Calculations on a Pt atom (bonded to 4 C, and to 4 W of the surface) of intact adsorbed Pt(MeCp)Me3 on bare W(110) slab (surface concentration Γ = 0.88 nm⁻²) with r2SCAN ΔSCF on r2SCAN+rVV10 geometries (remark: its lab check passed, but had no case like this; partly dissociated, with a bond stretched by over 18%; its calibration, in a metal, may not carry over; at best metastable, as a reacted form is lower; less sure for a transition metal in a compound) yield a Pt 4f7/2 binding energy (referenced to the Fermi level, calibrated to one measured line) of 73.08 eV. With RPBE ΔSCF on r2SCAN+rVV10 geometries, we obtain for a surface Pt atom (bonded to 9 Pt, and to F of the adsorbate; 0.1 Å above the adsorbate-free surface's top heavy atom) beside adsorbed atomic F on bare Pt(111) slab (surface concentration Γ = 0.94 nm⁻²) (remark: its lab check passed, but had no case like this) a Pt 4f7/2 binding energy (referenced to the Fermi level, calibrated to one measured line) of 71.44 eV and a Pt 4f7/2 binding energy shift relative to the substrate peak of 0.38 eV. With r2SCAN ΔSCF on r2SCAN+rVV10 geometries, we obtain for a Pt atom (bonded to 4 C, and to 4 Mo of the surface) of intact adsorbed Pt(MeCp)Me3 on bare Mo(110) slab (surface concentration Γ = 0.89 nm⁻²) (remark: its lab check passed, but had no case like this; partly dissociated, with a bond stretched by over 18%; its calibration, in a metal, may not carry over; less sure for a transition metal in a compound) a Pt 4f7/2 binding energy (referenced to the Fermi level, calibrated to one measured line) of 72.90 eV.